DFT results

Task: estimate the LAK on r2SCAN geometries result for an In atom (bonded to 5 O; 2.90 Å from the defect) at an O vacancy holding two H (charge +2; as one H on metal and a hydroxyl; the missing O was bonded to 1 In, 1 Ga and 1 Zn; nearest metals Zn at 1.9 Å, Ga at 2.0 Å, In at 2.5 Å, Ga at 2.7 Å and Ga at 3.1 Å) in InGaZnO4 (amorphous) (remark: such values missed their lab check, which had only other elements; a learned potential made the glass; the sign means little, as η is near 1).
Answer: C_Q(¹¹⁵In) -189 MHz

Task: estimate the HSE06 ΔSCF on r2SCAN+rVV10 geometries result for a Cl atom (no bond to the surface; accepting 4 H bonds from O) of reacted Si2Cl6 (split into Cl5Si2 (on O) and Cl (with no bond to the surface)) on a-HfO2 functionalized with OH at 6.7 groups/nm² (areal coverage of 0.84 per square nanometer) (remark: its lab check passed, but had no case like this; one small patch, and a learned potential made the glass; other products may be lower).
Answer: Cl 2p3/2 core-level binding energy (CLBE, from the surface's pre-adsorption vacuum level, aligned to one measured peak) 201.94 eV

Q: What does r2SCAN ΔSCF on r2SCAN+rVV10 geometries give for a surface O atom (bonded to Si, and to Si of the adsorbate; 0.1 Å above the adsorbate-free surface's top heavy atom) beside the adsorbed product of the step O-H* + SiHCl3 → O-SiHCl2* + HCl on (101) surface of α-cristobalite SiO2 with a single-silanol density of 4.9 nm⁻² (areal coverage of 0.61 per square nanometer) (remark: its lab check passed, but had no case like this; the product may have lower forms)?
A: The O 1s core-level binding energy (CLBE, from the surface's pre-adsorption vacuum level, aligned to one measured peak) is 538.63 eV, the O 1s BE shift from the substrate signal is 0.66 eV, the O 1s BE shift from the substrate line (initial-state part only) is 0.65 eV and the final-state (screening) contribution to the O 1s binding energy shift from the substrate line is 0.01 eV.

Task: estimate the PBEsol (partly with r2SCAN force constants) + T-matrix and Boltzmann transport result for Pt in an interstitial position in Si (silicon) (1 × 10²⁰ neutral defects per cubic centimeter) (remark: the same calculation in r2SCAN missed its lab check; from a small supercell, whose images affect the defect strongly; rough, as an atom is too loosely held to be harmonic; rough, as it relaxed to another structure than r2SCAN's; that move may be an artifact of one k-point; rough, as its distortion may be an artifact of one k-point).
Answer: phononic thermal conductivity k_ph at 200 K 44.9 W/m·K, phononic thermal conductivity k_ph at 400 K 30.3 W/m·K and phononic thermal conductivity k_ph at 600 K 23.2 W/m·K

Q: What does harmonic transition-state theory on rev-vdW-DF2 give for the dissociation of adsorbed N2H4 into 2 adsorbed NH2 on Ru(0001) at a Cp precoverage of 1.3 nm⁻² (surface cell area 1.59 nm²) (remark: this method missed its lab check on clean surfaces' barriers; any barrier to entering the layer is left out)?
A: The log10 of the probability of reaction per impinging gas molecule at 300 °C, provided the layer does not block it is 0.0.

Task: estimate the r2SCAN+rVV10//rev-vdW-DF2 result for the reaction Mo((CH3)3CN)2(N(CH3)2)2* → Mo((CH3)3CN)2(CH3NCH2)(N(CH3)2)* + H* on Mo(110) precovered with 2.3 (CH3)3CN per nm² (supercell area of 1.75 nm²) (remark: the same calculation in rev-vdW-DF2 missed its lab check on clean surfaces' barriers).
Answer: activation barrier relative to the adsorbed reactant 0.39 eV, E_TS relative to the gas-phase reactant -1.79 eV and difference in gas-referenced transition-state energy between the covered and clean surfaces (covered − clean) 3.04 eV